Calculated properties

r²SCAN+rVV10 run on a-HfO₂ (6.7 OH/nm²), inhibitor layer of 3-hexyne (bound by hexyne + H* → C6H11*), lateral cell area 1.19 nm², 0.8 molecules per square nanometre (remark: one patch of a glass that a learned potential made; this layer may not form) finished: highest occupied level of the slab relative to vacuum = -5.12 eV, slab CBM vs. vacuum = -1.42 eV
r²SCAN+rVV10 run on silicon (001)-2x1 passivated with hydrogen except at the sites involved, reaction Al(CH3)3(g) → Al(CH3)2* + CH3* (dissociative adsorption) at the two atoms of one dimer (bare Si and bare Si), A_cell = 2.36 nm² (remark: its k-points omit Γ, so the gap may be too wide) finished: top of the slab's occupied states referenced to vacuum before the step = -5.15 eV, lowest unoccupied orbital energy of the unreacted slab on the vacuum scale = -3.98 eV
r²SCAN+rVV10 run on β-Si₃N₄(0001) with 6.0 × 10¹⁴ NH₂/cm² and 6.0 × 10¹⁴ NH/cm², etch step (*N)2(*NH)SiH + HF(g) → (*N)2(*NH)SiF + H2(g) (HF replacing H), A_cell = 1.50 nm² finished: highest occupied orbital energy of the initial slab on the absolute vacuum scale = -4.33 eV, slab conduction band minimum (CBM) including surface states, relative to vacuum, before reaction = -0.53 eV, μ_⊥(TS) − μ_⊥(initial surface) per cell, positive toward the vacuum = -0.19 e Å
r²SCAN+rVV10 run on a-SiO₂ (4.1 OH/nm²), etch step (*O)2Si(OH)2 + H2O(g) + H2O(g) → (*O)Si(OH)3 + *OH + H2O(g) (H2O breaking the Si-O back bond, with a second H2O as the proton's relay; once the site has reacted with 1 H2O), surface Si with pre-reaction bonds to O of 1.61, 1.63, 1.63 and 1.63 Å, of which the 1.63 Å one breaks, lateral cell area 1.45 nm² (remark: one patch of a glass that a learned potential made; one site of one small amorphous model; the surface is metastable, as it has a lower form) finished: highest occupied orbital energy of the initial slab on the absolute vacuum scale = -8.05 eV, slab conduction band minimum (CBM) including surface states, relative to vacuum, before reaction = -1.76 eV, μ_⊥(TS) − μ_⊥(initial surface) per cell, positive toward the vacuum = -0.10 e Å
r²SCAN+rVV10 run on Ge(100)-(2×1):H with one H per dimer atom, etch step (*Ge)2(*GeH)GeH + H2O(g) → (*Ge)2GeH(OH) + *GeH2 (H2O breaking the Ge-Ge dimer bond), A_cell = 1.28 nm² (remark: its k-points omit Γ, so the gap may be too wide) finished: highest occupied orbital energy of the initial slab on the absolute vacuum scale = -4.92 eV, slab conduction band minimum (CBM) including surface states, relative to vacuum, before reaction = -3.54 eV